First-principles data

## unsupported (111) nanosheet comprising 8 cationic layers of m-ZrO2 (P21/c), pristine surface
r2SCAN+rVV10 results
remark: not checked against measurements
avg. bond length (cation layer no. 1 from the surface, top/bottom avg.): 2.115 Å
avg. bond length (cation layer no. 2 from the surface, top/bottom avg.): 2.139 Å
avg. bond length (cation layer no. 3 from the surface, top/bottom avg.): 2.142 Å
avg. bond length (cation layer no. 4 from the surface, top/bottom avg.): 2.143 Å

## free-standing HfO2 slab (parent phase: polar orthorhombic Pca21, orientation: (011), cation layers: 8), bulk P along [001], HF surface density of 3 per 37 Å² on each of the two faces
r2SCAN+rVV10 results
remark: not checked against measurements
mean cation–anion bond length in cation layer 1 (numbered from the positively polarized face): 2.085 Å
mean cation–anion bond length in cation layer 2 (numbered from the positively polarized face): 2.120 Å
mean cation–anion bond length in cation layer 3 (numbered from the positively polarized face): 2.122 Å
mean cation–anion bond length in cation layer 4 (numbered from the positively polarized face): 2.119 Å
mean cation–anion bond length in cation layer 5 (numbered from the positively polarized face): 2.116 Å
mean cation–anion bond length in cation layer 6 (numbered from the positively polarized face): 2.121 Å

## vacuum-separated Hf0.5Zr0.5O2 (112) slab containing 8 cation planes and constructed from the tetragonal structure (space group P42/nmc), planes indexed in a 3.6 × 3.6 × 5.2 Å lattice, alternating hafnium and zirconium planes, 2 F replacing oxygen at each of 1 site(s) per 37 Å² per face
r2SCAN+rVV10 results
remark: not checked against measurements; the film left that phase as it relaxed, and what it became depends on the search
avg. bond length (cation layer no. 1 from the surface, top/bottom avg.): 2.075 Å
avg. bond length (cation layer no. 2 from the surface, top/bottom avg.): 2.129 Å
avg. bond length (cation layer no. 3 from the surface, top/bottom avg.): 2.133 Å
avg. bond length (cation layer no. 4 from the surface, top/bottom avg.): 2.135 Å